Formula & System & Theory & Remark & E$_{TS}$ − E(separately adsorbed products) [eV] \\
\hline
CCO* → CO* + C* on O/Mo(321) (O precoverage = 18.9 nm⁻²) & supercell area of 1.11 nm² & r2SCAN+rVV10//rev-vdW-DF2 & the same calculation in rev-vdW-DF2 missed its lab check on clean surfaces' barriers; the surface itself rearranges; the layer rearranges into a higher form than its reference, and a lower one may exist; an adsorbed state may be short-lived; the layer has a lower arrangement that the search missed; counts from the reactant's rearranged layer; may include a further rebuilding of the surface & 3.69 \\
Si$_3$H$_8$* → SiH$_3$SiH$_2$SiH$_2$* + H* on a RuSi(110) slab (CsCl type, Ru/Si-terminated) with a preadsorbed Cl coverage of 7.2 nm⁻² & supercell area of 0.97 nm² & optB88-vdW//rev-vdW-DF2 & the same calculation in rev-vdW-DF2 missed its lab check on clean surfaces' barriers; the surface itself rearranges; the layer rearranges into a higher form than its reference, and a lower one may exist; the barrier may be too high, as the path starts above the reactants' lowest state; the saddle has no imaginary mode on a rigid slab; the saddle is mainly another motion than the bond's breaking & 0.10 \\